Calculated properties

DFT-r2SCAN run on Cu12Co2Te13 (P1) finished: density = 6.21 g/cm³, energy above competing phases = 109 meV/atom, cohesive energy = 3.17 eV/atom, states at Fermi level = 0.35 per eV per atom
r2SCAN+rVV10 run on BeZn3S4 (I-42m) finished: density = 3.85 g/cm³, energy above competing phases = 10 meV/atom, cohesive energy = 3.68 eV/atom